Formula	Symmetry	System	Functional	Remark	Result
CrTaC$_{2}$	R$\bar{3}$m	ferromagnetically ordered	r²SCAN	doubtful	volume per atom 10.2 Å³ per atom
BaSrHfZrO$_{6}$	F$\bar{4}$3m	-	GGA-PBEsol	-	volume per atom 14.2 Å³ per atom
Pt$_{3}$CdO$_{6}$	Cmmm	at the lattice parameters of Pt$_{3}$ZnO$_{6}$	AM05	doubtful: the gap is so narrow that the bands may be inverted	electron effective mass m* 1.48 m_e
TiMoS$_{4}$	P$\bar{6}$m2	-	r2SCAN+D3(BJ)	-	volume per atom 18.4 Å³ per atom
Ga$_{3}$PAs$_{2}$	P3m1	ε$_{biax}$ = +1% in the (0001) plane	GGA-PBE	without LO-TO splitting	maximum zone-center phonon frequency (no LO-TO splitting) 339 cm-1
La$_{2}$TaNbO$_{8}$	P2	uniaxial [001] strain of +1%	MACE-MPA-0+D3(BJ) (machine-learned potential)	-	volume per atom 13.9 Å³ per atom
Co$_{9}$Ag	Amm2	-	GGA-PBEsol	doubtful: it includes the strain energy of another functional's geometry	ΔH$_{f}$ 0.16 eV per atom
MoRu	P4/mmm	-	GGA-PBE	without LO-TO splitting	maximum zone-center phonon frequency (no LO-TO splitting) 206 cm-1